Simulation summary

Zr4NiGa (space group P4/mcc), at 6 GPa / r2SCAN / change in volume: -4.652 %
TaMoCo5Rh (space group P4/mmm) / r2SCAN+rVV10 / volume: 12 Å³ per atom
Pb6HgSTe6 (space group R3m) / GFN1-xTB (tight binding) / volume: 29 Å³ per atom
Ni3Al5 (space group C2/m), +1.5% biaxial strain in the (001) plane / r2SCAN / density of states within about 0.2 eV of the Fermi level: 0.301 states/eV per atom / energy relative to the unstrained cell: 3.399 meV/atom / mean in-plane stress, positive in tension: 2.751 GPa